[r²SCAN+rVV10] C96H54 model of a-C:H at 36 at% H, one NO molecule, most favorable site in one cell, center to nearest glass atom 2.25 Å before insertion, shortest contact after insertion 2.31 Å for O–H, no thermal motion (remark: the glass is a bond-switching model; the search can miss sites where the gas takes an electron or reacts): Bader charge of the molecule = -0.14 e, share of the free molecule's spin that stays on it = 1, bond length in the molecule = 1.176 Å, largest displacement of an atom of the glass = 0.16 Å, strain energy of the glass = 0.02 eV
[ωB97X-D3(BJ)] gaseous CCl3I⁺, doublet, in loosely held pieces, cation of: trichloroiodomethane: zero-point energy = 0.242 eV, lowest harmonic wavenumber = 38 cm-1, highest harmonic wavenumber = 1087 cm-1